DFT results

Q: What does PET-MAD-S 1.6 (machine-learned potential) give for a neutral W vacancy defect in orthorhombic Al3 W1 in Pmm2, orthorhombic (32-atom supercell, W-rich conditions)?
A: The ΔEf is 1.44 eV.

Q: What does MACE-MPA-0 (machine-learned potential) give for rhombohedral lanthanum yttrium oxide (LaYO3) in R-3, rhombohedral?
A: The bulk elastic modulus is 117 GPa.

Task: estimate the DFT-r2SCAN result for Si at the B position in rhombohedral B2 Eu3 O6 in R-3c, rhombohedral (site fraction 1/8).
Answer: calculated largest Eg near the Fermi energy 0.966 eV and calculated energy separation between the highest filled and lowest empty states 0.000 eV

Task: estimate the DFT-HSE06 result for the (0 1 0) surface of orthorhombic Ag2 Se3 Sn1 in Fdd2, orthorhombic (6.4 Å slab).
Answer: electron affinity χ 5.01 eV

Q: What does HSEsol give for the (100) surface of LaGa3Al in I4mm (9.0 Å film)?
A: The calculated electronic band gap is 0.00 eV.

Q: What does DFT-r2SCAN give for Pb at the Ag position (next to 3 Te) in hexagonal Ag2 Rb2 Se1 Te1 in P-6m2, hexagonal (site fraction 1/8)?
A: The ΔE_sub is 1.34 eV.

Task: estimate the DFT-PBEsol result for CaLaAl2Si2 in C2/m.
Answer: bulk elastic modulus 68 GPa

Task: estimate the DFT (LDA) result for a neutral As vacancy (next to 4 Ga) in Ga3BNAs3 in P1 (32-atom cell).
Answer: DOS within ~0.4 eV of EF 0.169 states/eV per atom